{"formula": "glassy Te₆₀S₂₇Ge₁₃", "xc": "r2SCAN with HSE06's shift", "remark": "a learned potential made the glass", "index of refraction (n) for 1550 nm light": 3.975}